vdW-DF3-opt2 gives GeTeSe (space group P3m1) (remark: doubtful: the cell and its end members may not have kept one structure) a formation energy referenced to the P-3m1 phases of GeTe<sub>2</sub> and GeSe<sub>2</sub> of 45.42 meV/atom. DFT-PBEsol predicts that Ge4TeSe7 (space group P3m1) (remark: doubtful: the cell and its end members may not have kept one structure) has a formation energy referenced to the P-3m1 phases of GeTe<sub>2</sub> and GeSe<sub>2</sub> of 14.18 meV/atom.